First-principles data

We ran r2SCAN on a V_{Te}-H_{i} pair in ZnTe (remark: the host may rearrange around v_Te–H_i(-1); v_Te–H_i can rearrange into a lower defect; v_Te can rearrange into a lower defect) and found that its binding energy E_b (positive if bound) for V_{Te}^{×} + H_{i}′ -> (V_{Te}-H_{i})′ is 1.49 eV.
When an Al_{Hf}-Y_{Hf} pair in polar orthorhombic HfO2 (Pca21, orthorhombic) is calculated with r2SCAN (remark: the host may rearrange around Al_Hf–Y_Hf(+2); the host may rearrange around Al_Hf(+1); the host may rearrange around Y_Hf(+1)), the binding energy E_b (positive if bound) for Al_{Hf}^{•} + Y_{Hf}^{•} -> (Al_{Hf}-Y_{Hf})^{••} is 0.87 eV.
When La on Hf's site next to Si on Hf's site in HfSiO4 (I41/amd) is calculated with PBE0 (remark: the host may rearrange around La_Hf–Si_Hf(+1)), the binding energy E_b (positive if bound) for La_{Hf}^{×} + Si_{Hf}^{•} -> (La_{Hf}-Si_{Hf})^{•} is 1.06 eV.
When a Si_{La}-Zr_{La} pair in hexagonal La2O3 (P-3m1, trigonal) is calculated with HSE06, the binding energy E_b (positive if bound) for Si_{La}^{•} + Zr_{La}^{•} -> (Si_{La}-Zr_{La})^{••} is 0.30 eV.